HSE12 gives ScV3O4Cl4 in Fmm2 a calculated bandgap energy of 3.33 eV.
DFT-r2SCAN gives La₃YO in #221 (remark: doubtful) a near-Fermi-level density of states (DOS, window half-width ≈ 0.2 eV) of 0.795 states/eV per atom.
TASK gives YScCu₂O₂Te₂ in #99 (remark: doubtful) a hole effective mass (harmonic mean over directions) of 0.506 m0.
PET-OMat-S (machine-learned potential) predicts that SiTe₂ in #122 (uniaxial [001] strain of -0.8%) has an average κ_L at 300 K of 1.724 W/mK, a κ_L perpendicular to c at 300 K of 1.710 W/mK, a phonon thermal conductivity along the c-axis at 300 K of 1.753 W/mK and a direction-averaged lattice contribution to the thermal conductivity at 300 K with every element isotopically pure of 1.765 W/mK.
DFT-r2SCAN gives TaNb₂Sb₃ in #44 (6 GPa) a V/N of 20.4 A^3/atom.
DFT-HSE06 predicts that K₂CaCl₄ in #12 (remark: without LO-TO splitting) has a highest-frequency Γ mode without LO–TO splitting of 247 cm-1.
DFT-PBEsol gives ScInAl₂N₄ in #115 (2.5 GPa) a V/N of 12.3 A^3/atom.
DFT-HSE06 gives Sc₄SiSeS₂ in #10 a calculated bandgap energy of 0.00 eV.
DFT-r2SCAN predicts that RbCu₃OSe in #156 has a hole effective mass (harmonic mean over directions) of 0.760 m0.
DFT-PBEsol predicts that SnSi₂ in #141 (biaxial ε_∥ = -1.5%, (001) plane) has an E(ε) − E(0) of 4.279 meV per atom and a half-trace of the in-plane stress tensor (compression negative) of -1.904 GPa.
DFT-PBEsol gives PbMgO₂ in #62 (8 GPa) a V/N of 13.0 A^3/atom.
r2SCAN+rVV10 gives Ir₅Pt₃ in #123 a V/N of 14.5 A^3/atom.
DFT-r2SCAN predicts that HfW₂Si₂C₅ in #160 has an E_form of 0.17 eV/atom.
DFT-PBEsol predicts that CsAuTeSe₂ in #15 (remark: doubtful) has a static dielectric constant κ of 14.1.
DFT-r2SCAN predicts that TeSO₆ in #148 (lattice parameters set to TeSeO₆ values) (remark: doubtful) has a ⟨ε_∞⟩ of 6.044 and a static refractive index n(0) averaged over directions of 2.458.
DFT-PBEsol predicts that Hf₂IrAl₃ in #166 has a near-Fermi-level density of states (DOS, window half-width ≈ 0.2 eV) of 0.617 states/eV per atom, a G_H of 99.49 GPa, a Young's modulus (Voigt–Reuss–Hill average) of 247.7 GPa, a stiffness matrix element C11 of 279.7 GPa, a stiffness matrix element C12 of 92.48 GPa and a stiffness matrix element C13 of 100.5 GPa.